With r2SCAN+U, we obtain for CrFeRb4O8 [Cm] (remark: the magnetic order is undecided) a maximum magnetic moment on an individual atom of 1.43 Bohr magnetons, a magnetisation μ0M of 0.00 T and a min(E_non-FM) − EFM of 0.0 meV per magnetic atom. Calculations on Mo2TaS6 [Cmcm] with r2SCAN meta-GGA yield a maximum magnetic moment on an individual atom of 0.20 Bohr magnetons, a magnetisation μ0M of 0.00 T, an absolute DOS spin polarization at EF of 0.00 % and a min(E_non-FM) − EFM of -7 meV per magnetic atom. Calculations on Be4Cu2SiO8 [P42/mcm] with r2SCAN+U yield a maximum magnetic moment on an individual atom of 0.66 Bohr magnetons, a magnetisation μ0M of 0.00 T and a min(E_non-FM) − EFM of -3 meV per magnetic atom. With r2SCAN+U, we obtain for Rh3Fe2LiO8 [R-3m] a maximum magnetic moment on an individual atom of 3.69 Bohr magnetons, a magnetisation μ0M of 0.00 T and a min(E_non-FM) − EFM of -28 meV per magnetic atom. Calculations on Ru6Mn2N [P-3m1] with r2SCAN meta-GGA yield a maximum magnetic moment on an individual atom of 2.84 Bohr magnetons, a magnetisation μ0M of 0.00 T, an absolute DOS spin polarization at EF of 0.00 % and a min(E_non-FM) − EFM of -171.3 meV per magnetic atom. With r2SCAN meta-GGA, we obtain for Gd2O3 [R-3c] a maximum magnetic moment on an individual atom of 6.85 Bohr magnetons, a magnetisation μ0M of 0.00 T and a min(E_non-FM) − EFM of -5 meV per magnetic atom. With r2SCAN meta-GGA, we obtain for NiAg6Ge2O6 [P-31m] (remark: the magnetic order is undecided) a maximum magnetic moment on an individual atom of 1.63 Bohr magnetons, a magnetisation μ0M of 0.12 T, an absolute DOS spin polarization at EF of 2 % and a min(E_non-FM) − EFM of 0.0 meV per magnetic atom. Calculations on TiNbN2 [P63/mmc] with r2SCAN meta-GGA (remark: the magnetic order is undecided) yield a maximum magnetic moment on an individual atom of 0.23 Bohr magnetons, a magnetisation μ0M of 0.00 T, an absolute DOS spin polarization at EF of 0.00 % and a min(E_non-FM) − EFM of -1 meV per magnetic atom. Calculations on BaOs2B2 [I4/mmm] with r2SCAN meta-GGA (remark: the magnetic order is undecided) yield a maximum magnetic moment on an individual atom of 0.11 Bohr magnetons, a magnetisation μ0M of 0.04 T, an absolute DOS spin polarization at EF of 4 % and a min(E_non-FM) − EFM of 1 meV per magnetic atom. With r2SCAN+rVV10, we obtain for FeHf4S8 [F-43m] a maximum magnetic moment on an individual atom of 2.81 Bohr magnetons, a magnetisation μ0M of 0.00 T, an absolute DOS spin polarization at EF of 0.00 % and a min(E_non-FM) − EFM of -6 meV per magnetic atom. Calculations on FeMn8Ge7N16 [P-4] with r2SCAN meta-GGA yield a maximum magnetic moment on an individual atom of 3.78 Bohr magnetons, a magnetisation μ0M of 0.12 T, an absolute DOS spin polarization at EF of 96 % and a min(E_non-FM) − EFM of -323 meV per magnetic atom. Calculations on Co4GeB [Pnma] with r2SCAN meta-GGA (remark: the magnetic order is undecided) yield a maximum magnetic moment on an individual atom of 1.46 Bohr magnetons, a magnetisation μ0M of 0.00 T, an absolute DOS spin polarization at EF of 0.00 % and a min(E_non-FM) − EFM of -2 meV per magnetic atom. With r2SCAN+U, we obtain for Al4CoZnO8 [F-43m] a maximum magnetic moment on an individual atom of 2.49 Bohr magnetons, a magnetisation μ0M of 0.00 T and a min(E_non-FM) − EFM of -3 meV per magnetic atom. Calculations on SnCoZr [P-62m] with r2SCAN meta-GGA yield a maximum magnetic moment on an individual atom of 1.33 Bohr magnetons, a magnetisation μ0M of 0.00 T, an absolute DOS spin polarization at EF of 0.00 % and a min(E_non-FM) − EFM of -90 meV per magnetic atom. Calculations on PtCuF4 [P-1] with r2SCAN+U yield a maximum magnetic moment on an individual atom of 0.62 Bohr magnetons, a magnetisation μ0M of 0.11 T, an absolute DOS spin polarization at EF of 82 % and a min(E_non-FM) − EFM of 4 meV per magnetic atom. Calculations on V2MnK2O7 [C2/c] with r2SCAN+rVV10 yield a maximum magnetic moment on an individual atom of 4.04 Bohr magnetons, a magnetisation μ0M of 0.00 T and a min(E_non-FM) − EFM of -1 meV per magnetic atom. Calculations on PtCuO2 [Pmna] with r2SCAN+rVV10 yield a maximum magnetic moment on an individual atom of 0.58 Bohr magnetons, a magnetisation μ0M of 0.00 T and a min(E_non-FM) − EFM of -35 meV per magnetic atom. With r2SCAN+U, we obtain for Pd4CuO5 [C2/c] a maximum magnetic moment on an individual atom of 0.63 Bohr magnetons, a magnetisation μ0M of 0.00 T and a min(E_non-FM) − EFM of -21.3 meV per magnetic atom. With r2SCAN+U, we obtain for Mo2Tm2O7 [I41/a] (remark: 4f moments left out) a maximum magnetic moment on an individual atom of 1.14 Bohr magnetons, a magnetisation μ0M of 0.35 T and a min(E_non-FM) − EFM of 4 meV per magnetic atom. Calculations on V3CrSr4O12 [Cmmm] with r2SCAN+U yield a maximum magnetic moment on an individual atom of 2.26 Bohr magnetons, a magnetisation μ0M of 0.00 T and a min(E_non-FM) − EFM of -35 meV per magnetic atom. With r2SCAN meta-GGA, we obtain for VNbTiO6 [P21] (remark: the magnetic order is undecided) a maximum magnetic moment on an individual atom of 1.42 Bohr magnetons, a magnetisation μ0M of 0.24 T and a min(E_non-FM) − EFM of 1 meV per magnetic atom. With r2SCAN+U, we obtain for VSiO9P2 [P4/ncc] (remark: the magnetic order is undecided) a maximum magnetic moment on an individual atom of 0.73 Bohr magnetons, a magnetisation μ0M of 0.00 T and a min(E_non-FM) − EFM of 0.0 meV per magnetic atom. Calculations on Ni11O12 [P-3m1] with r2SCAN+U yield a maximum magnetic moment on an individual atom of 1.69 Bohr magnetons, a magnetisation μ0M of 0.21 T, an absolute DOS spin polarization at EF of 48 % and a min(E_non-FM) − EFM of -55 meV per magnetic atom. Calculations on BaNiH3 [Pm-3m] with r2SCAN meta-GGA yield a maximum magnetic moment on an individual atom of 0.51 Bohr magnetons, a magnetisation μ0M of 0.00 T, an absolute DOS spin polarization at EF of 0.00 % and a min(E_non-FM) − EFM of -22 meV per magnetic atom. With r2SCAN+U, we obtain for V2TiCrSr4O12 [Cmmm] a maximum magnetic moment on an individual atom of 2.27 Bohr magnetons, a magnetisation μ0M of 0.00 T and a min(E_non-FM) − EFM of -39.6 meV per magnetic atom. With r2SCAN meta-GGA, we obtain for SiB6 [R-3m] a maximum magnetic moment on an individual atom of 0.09 Bohr magnetons, a magnetisation μ0M of 0.10 T and an absolute DOS spin polarization at EF of 19 %. Calculations on TiFeBiSrO6 [R3] with r2SCAN+U yield a maximum magnetic moment on an individual atom of 3.97 Bohr magnetons, a magnetisation μ0M of 0.00 T and a min(E_non-FM) − EFM of -13 meV per magnetic atom. Calculations on Sn5Pa2Ge [P4/mmm] with r2SCAN meta-GGA (remark: the magnetic order is undecided) yield a maximum magnetic moment on an individual atom of 0.45 Bohr magnetons, a magnetisation μ0M of 0.00 T, an absolute DOS spin polarization at EF of 0.00 % and a min(E_non-FM) − EFM of -3 meV per magnetic atom. With r2SCAN meta-GGA, we obtain for Rh2AlO6 [P42/mnm] a maximum magnetic moment on an individual atom of 0.30 Bohr magnetons, a magnetisation μ0M of 0.00 T, an absolute DOS spin polarization at EF of 0.00 % and a min(E_non-FM) − EFM of -5.3 meV per magnetic atom. With r2SCAN+U, we obtain for Bi2MnTiO6 [P1] a maximum magnetic moment on an individual atom of 4.02 Bohr magnetons, a magnetisation μ0M of 0.00 T and a min(E_non-FM) − EFM of -14 meV per magnetic atom. Calculations on Fe2Pt2O7 [P-1] with r2SCAN+U yield a maximum magnetic moment on an individual atom of 3.90 Bohr magnetons, a magnetisation μ0M of 0.00 T and a min(E_non-FM) − EFM of -57 meV per magnetic atom. Calculations on VCuSr3N3 [P-3] with HSE06 hybrid DFT yield a maximum magnetic moment on an individual atom of 0.12 Bohr magnetons and a magnetisation μ0M of 0.02 T.